When an O atom (bonded to 2 In and 1 Zn at 1.97 to 2.15 Å) in a-InGaZnO4 (low density, 4.75 g/cc) (defect-free, quenched sample 3) is calculated with LAK on r²SCAN geometries (remark: such values missed their lab check; a learned potential made the glass), the quadrupole coupling C_Q of ¹⁷O is 5.96 MHz. We ran DFT (r2SCAN) on an O atom (bonded to 1 In, 1 Ga and 1 Zn; 2.36 Å from the defect) at an O vacancy holding two H (charge 0; as two H on metals; the missing O was bonded to 1 In, 1 Ga and 2 Zn; nearest metals In at 1.9 Å, Zn at 2.4 Å, Zn at 2.4 Å, Ga at 2.7 Å and Zn at 3.4 Å) in amorphous mixed oxide of indium, gallium and zinc in the atomic proportions 1:1:2 (remark: such values missed their lab check; a learned potential made the glass; includes a lasting rearrangement of the glass) and found that its quadrupole coupling C_Q of ¹⁷O is 5.35 MHz and its field-gradient asymmetry η is 0.12.